Within PBEsol on HSE06 geometries, a substitutional Sb dopant next to C in an interstitial position in Si (charge 0, spin 1/2, about Cs symmetry, nucleus: Si with 3 Si at 2.35 to 2.37 Å and 1 Sb at 2.66 Å, 5.86 Å from the atom with the most spin) is found to have an atomic spin population (Voronoi partitioning) of 0.080 electrons.